{"formula": "Zr8Al2C3N3", "sg": "P-3m1", "xc": "r2SCAN meta-GGA", "unscreened Drude plasma energy [eV]": 2.62, "minimum unscreened plasma energy over polarizations [eV]": 1.94, "ħω of the lowest plasmon [eV]": 15.60, "LSPR quality factor −ε′/ε″ (λ = 633 nm)": 0.01, "solar-weighted absorptance of an optically thick sample [%]": 44, "VLT (10 nm film) [%]": 24}
{"formula": "Cu₄Zn₅Ga intermetallic", "sg": "C2/m", "xc": "r2SCAN meta-GGA", "unscreened Drude plasma energy [eV]": 7.08, "minimum unscreened plasma energy over polarizations [eV]": 5.90, "ħω of the lowest plasmon [eV]": 13.35, "LSPR quality factor −ε′/ε″ (λ = 633 nm)": 1.2, "solar-weighted absorptance of an optically thick sample [%]": 23, "VLT (10 nm film) [%]": 24}
{"formula": "Ti₃Mn₂Rh intermetallic", "sg": "P4/mmm", "xc": "r2SCAN meta-GGA", "unscreened Drude plasma energy [eV]": 3.94, "minimum unscreened plasma energy over polarizations [eV]": 3.28, "ħω of the lowest plasmon [eV]": 10.26, "solar-weighted absorptance of an optically thick sample [%]": 42, "VLT (10 nm film) [%]": 18, "width of the hyperbolic frequency range [eV]": 0.00}
{"formula": "Mg₆Sb₂N", "sg": "Fm3̄m", "xc": "r2SCAN meta-GGA", "unscreened Drude plasma energy [eV]": 3.43, "ħω of the lowest plasmon [eV]": 13.67, "solar-weighted absorptance of an optically thick sample [%]": 51, "VLT (10 nm film) [%]": 27, "avg. Im ε_inter for λ from 800 to 2500 nm": 15}
{"formula": "Y3IrPd2In3", "sg": "P-62m", "xc": "r2SCAN meta-GGA", "unscreened Drude plasma energy [eV]": 3.81, "minimum unscreened plasma energy over polarizations [eV]": 3.51, "ħω of the lowest plasmon [eV]": 12.79, "solar-weighted absorptance of an optically thick sample [%]": 43, "VLT (10 nm film) [%]": 32, "width of the hyperbolic frequency range [eV]": 0.00}
{"formula": "Co₂InGa intermetallic", "sg": "P4/mmm", "xc": "r2SCAN meta-GGA", "unscreened Drude plasma energy [eV]": 3.22, "ħω of the lowest plasmon [eV]": 14.67, "solar-weighted absorptance of an optically thick sample [%]": 47, "VLT (10 nm film) [%]": 30, "avg. Im ε_inter for λ from 800 to 2500 nm": 32}
{"formula": "Mg₈RhIn₂ intermetallic", "sg": "Immm", "xc": "r2SCAN meta-GGA", "unscreened Drude plasma energy [eV]": 5.31, "ħω of the lowest plasmon [eV]": 11.66, "LSPR quality factor −ε′/ε″ (λ = 633 nm)": 0.36, "solar-weighted absorptance of an optically thick sample [%]": 31, "VLT (10 nm film) [%]": 15, "width of the hyperbolic frequency range [eV]": 0.00}
{"formula": "LaAu₂GaSi (lanthanum gold gallium silicide)", "sg": "P4/nmm", "xc": "r2SCAN meta-GGA", "unscreened Drude plasma energy [eV]": 5.18, "minimum unscreened plasma energy over polarizations [eV]": 4.66, "ħω of the lowest plasmon [eV]": 13.15, "solar-weighted absorptance of an optically thick sample [%]": 42, "VLT (10 nm film) [%]": 26, "width of the hyperbolic frequency range [eV]": 0.00}
{"formula": "Ba₃Zn₂Bi₄ intermetallic", "sg": "C2/m", "xc": "r2SCAN+rVV10", "unscreened Drude plasma energy [eV]": 1.64, "minimum unscreened plasma energy over polarizations [eV]": 0.54, "ħω of the lowest plasmon [eV]": 10.64, "solar-weighted absorptance of an optically thick sample [%]": 60, "VLT (10 nm film) [%]": 26, "width of the hyperbolic frequency range [eV]": 0.22}
{"formula": "Y₂Ta₂C₃ (yttrium tantalum carbide)", "sg": "C2/m", "xc": "r2SCAN meta-GGA", "unscreened Drude plasma energy [eV]": 3.23, "minimum unscreened plasma energy over polarizations [eV]": 2.09, "ħω of the lowest plasmon [eV]": 16.88, "solar-weighted absorptance of an optically thick sample [%]": 53, "VLT (10 nm film) [%]": 35, "width of the hyperbolic frequency range [eV]": 0.00}
{"formula": "HfZrTa₄ intermetallic", "sg": "F4̄3m", "xc": "r2SCAN meta-GGA", "unscreened Drude plasma energy [eV]": 4.15, "ħω of the lowest plasmon [eV]": 19.57, "solar-weighted absorptance of an optically thick sample [%]": 39, "VLT (10 nm film) [%]": 16, "avg. Im ε_inter for λ from 800 to 2500 nm": 31}
{"formula": "Ca₂Au₃Al₂ intermetallic", "sg": "Cmcm", "xc": "r2SCAN meta-GGA", "unscreened Drude plasma energy [eV]": 3.74, "minimum unscreened plasma energy over polarizations [eV]": 2.96, "ħω of the lowest plasmon [eV]": 12.10, "LSPR quality factor −ε′/ε″ (λ = 633 nm)": 0.77, "solar-weighted absorptance of an optically thick sample [%]": 36, "VLT (10 nm film) [%]": 40}
{"formula": "rock-salt LuS", "xc": "r2SCAN meta-GGA", "unscreened Drude plasma energy [eV]": 7.40, "ħω of the lowest plasmon [eV]": 3.22, "width Δ(ħω) of the transparency band above the plasmon [eV]": 0.00, "LSPR quality factor −ε′/ε″ (λ = 633 nm)": 4.2, "solar-weighted absorptance of an optically thick sample [%]": 19, "VLT (10 nm film) [%]": 72}
{"formula": "Sr₃LaRh₈ intermetallic", "sg": "R3m", "xc": "r2SCAN meta-GGA", "unscreened Drude plasma energy [eV]": 4.16, "minimum unscreened plasma energy over polarizations [eV]": 4.04, "ħω of the lowest plasmon [eV]": 9.45, "LSPR quality factor −ε′/ε″ (λ = 633 nm)": 0.78, "solar-weighted absorptance of an optically thick sample [%]": 34, "VLT (10 nm film) [%]": 31}
{"formula": "Ti8FeZn3", "sg": "P4/mmm", "xc": "r2SCAN meta-GGA", "unscreened Drude plasma energy [eV]": 3.31, "minimum unscreened plasma energy over polarizations [eV]": 1.99, "ħω of the lowest plasmon [eV]": 15.91, "LSPR quality factor −ε′/ε″ (λ = 633 nm)": 0.02, "solar-weighted absorptance of an optically thick sample [%]": 43, "VLT (10 nm film) [%]": 18}
{"formula": "BaMgPt", "sg": "P4/nmm", "xc": "r2SCAN meta-GGA", "unscreened Drude plasma energy [eV]": 3.19, "minimum unscreened plasma energy over polarizations [eV]": 2.41, "ħω of the lowest plasmon [eV]": 6.96, "LSPR quality factor −ε′/ε″ (λ = 633 nm)": 0.46, "solar-weighted absorptance of an optically thick sample [%]": 43, "VLT (10 nm film) [%]": 41}
{"formula": "Mo₃Al₂Si₄ (molybdenum aluminum silicide)", "sg": "C2", "xc": "r2SCAN meta-GGA", "unscreened Drude plasma energy [eV]": 2.66, "minimum unscreened plasma energy over polarizations [eV]": 1.98, "ħω of the lowest plasmon [eV]": 21.37, "solar-weighted absorptance of an optically thick sample [%]": 55, "VLT (10 nm film) [%]": 23, "width of the hyperbolic frequency range [eV]": 0.00}
{"formula": "HfMoZn4", "sg": "F-43m", "xc": "r2SCAN meta-GGA", "unscreened Drude plasma energy [eV]": 2.56, "ħω of the lowest plasmon [eV]": 15.98, "solar-weighted absorptance of an optically thick sample [%]": 47, "VLT (10 nm film) [%]": 23, "avg. Im ε_inter for λ from 800 to 2500 nm": 38}
{"formula": "Ni₄In intermetallic", "sg": "I4/m", "xc": "r2SCAN meta-GGA", "unscreened Drude plasma energy [eV]": 5.20, "ħω of the lowest plasmon [eV]": 12.17, "LSPR quality factor −ε′/ε″ (λ = 633 nm)": 0.55, "solar-weighted absorptance of an optically thick sample [%]": 33, "VLT (10 nm film) [%]": 27, "width of the hyperbolic frequency range [eV]": 0.00}
{"formula": "SrPd₆As₄ (strontium palladium arsenide)", "sg": "P6̄m2", "xc": "r2SCAN meta-GGA", "unscreened Drude plasma energy [eV]": 3.63, "minimum unscreened plasma energy over polarizations [eV]": 3.29, "ħω of the lowest plasmon [eV]": 15.68, "LSPR quality factor −ε′/ε″ (λ = 633 nm)": 0.40, "solar-weighted absorptance of an optically thick sample [%]": 41, "VLT (10 nm film) [%]": 39}
{"formula": "LaMgPdSn₂ intermetallic", "sg": "I4̄m2", "xc": "r2SCAN meta-GGA", "unscreened Drude plasma energy [eV]": 3.57, "minimum unscreened plasma energy over polarizations [eV]": 3.03, "ħω of the lowest plasmon [eV]": 13.19, "solar-weighted absorptance of an optically thick sample [%]": 47, "VLT (10 nm film) [%]": 27, "width of the hyperbolic frequency range [eV]": 0.00}
{"formula": "Zr₃Pt₂Ga₄ intermetallic", "sg": "C2/m", "xc": "r2SCAN meta-GGA", "unscreened Drude plasma energy [eV]": 2.62, "minimum unscreened plasma energy over polarizations [eV]": 1.98, "ħω of the lowest plasmon [eV]": 16.22, "solar-weighted absorptance of an optically thick sample [%]": 45, "VLT (10 nm film) [%]": 23, "width of the hyperbolic frequency range [eV]": 0.00}
{"formula": "Sc₃Ru₂Ir intermetallic", "sg": "P4/mmm", "xc": "r2SCAN meta-GGA", "unscreened Drude plasma energy [eV]": 6.56, "ħω of the lowest plasmon [eV]": 11.49, "solar-weighted absorptance of an optically thick sample [%]": 40, "VLT (10 nm film) [%]": 37, "width of the hyperbolic frequency range [eV]": 0.00, "avg. Im ε_inter for λ from 800 to 2500 nm": 20}
{"formula": "LaPd₁₂ intermetallic", "sg": "I4/mmm", "xc": "r2SCAN meta-GGA", "unscreened Drude plasma energy [eV]": 3.27, "minimum unscreened plasma energy over polarizations [eV]": 2.92, "ħω of the lowest plasmon [eV]": 8.52, "LSPR quality factor −ε′/ε″ (λ = 633 nm)": 0.31, "solar-weighted absorptance of an optically thick sample [%]": 35, "VLT (10 nm film) [%]": 23}
{"formula": "Cu₄Au₃Al intermetallic", "sg": "Immm", "xc": "r2SCAN meta-GGA", "unscreened Drude plasma energy [eV]": 6.54, "minimum unscreened plasma energy over polarizations [eV]": 5.60, "LSPR quality factor −ε′/ε″ (λ = 633 nm)": 2.0, "solar-weighted absorptance of an optically thick sample [%]": 23, "VLT (10 nm film) [%]": 44, "width of the hyperbolic frequency range [eV]": 0.00}
{"formula": "Mg₅Rh₄Pt intermetallic", "sg": "P4/mmm", "xc": "r2SCAN meta-GGA", "unscreened Drude plasma energy [eV]": 6.13, "minimum unscreened plasma energy over polarizations [eV]": 5.05, "ħω of the lowest plasmon [eV]": 15.37, "LSPR quality factor −ε′/ε″ (λ = 633 nm)": 0.59, "solar-weighted absorptance of an optically thick sample [%]": 30, "VLT (10 nm film) [%]": 33}
{"formula": "ZrRhPdGa", "sg": "I-4m2", "xc": "r2SCAN meta-GGA", "unscreened Drude plasma energy [eV]": 1.76, "minimum unscreened plasma energy over polarizations [eV]": 1.58, "ħω of the lowest plasmon [eV]": 14.22, "solar-weighted absorptance of an optically thick sample [%]": 47, "VLT (10 nm film) [%]": 17, "width of the hyperbolic frequency range [eV]": 0.00}
{"formula": "Sr₂Pt₃Zn₄Al intermetallic", "sg": "P4̄m2", "xc": "r2SCAN meta-GGA", "unscreened Drude plasma energy [eV]": 4.56, "minimum unscreened plasma energy over polarizations [eV]": 3.36, "ħω of the lowest plasmon [eV]": 12.06, "LSPR quality factor −ε′/ε″ (λ = 633 nm)": 0.66, "solar-weighted absorptance of an optically thick sample [%]": 34, "VLT (10 nm film) [%]": 32}
{"formula": "Ca₂Pd₄GeSi₃", "sg": "P4̄m2", "xc": "r2SCAN meta-GGA", "unscreened Drude plasma energy [eV]": 5.44, "minimum unscreened plasma energy over polarizations [eV]": 3.84, "ħω of the lowest plasmon [eV]": 14.73, "LSPR quality factor −ε′/ε″ (λ = 633 nm)": 1.2, "solar-weighted absorptance of an optically thick sample [%]": 30, "VLT (10 nm film) [%]": 41}
{"formula": "PbPd₂O₄ (lead palladium oxide)", "sg": "I4₁/a", "xc": "r2SCAN meta-GGA", "unscreened Drude plasma energy [eV]": 2.36, "minimum unscreened plasma energy over polarizations [eV]": 1.66, "solar-weighted absorptance of an optically thick sample [%]": 63, "VLT (10 nm film) [%]": 34, "width of the hyperbolic frequency range [eV]": 0.00, "avg. Im ε_inter for λ from 800 to 2500 nm": 4.2}
{"formula": "V₄AuGeN₂", "sg": "P6̄m2", "xc": "r2SCAN meta-GGA", "unscreened Drude plasma energy [eV]": 2.82, "minimum unscreened plasma energy over polarizations [eV]": 1.86, "ħω of the lowest plasmon [eV]": 15.18, "LSPR quality factor −ε′/ε″ (λ = 633 nm)": 0.15, "solar-weighted absorptance of an optically thick sample [%]": 39, "VLT (10 nm film) [%]": 22}
{"formula": "TaNbW2S8", "sg": "Pmm2", "xc": "r2SCAN+rVV10", "unscreened Drude plasma energy [eV]": 2.12, "minimum unscreened plasma energy over polarizations [eV]": 0.46, "ħω of the lowest plasmon [eV]": 0.98, "width Δ(ħω) of the transparency band above the plasmon [eV]": 0.00, "solar-weighted absorptance of an optically thick sample [%]": 69, "VLT (10 nm film) [%]": 64}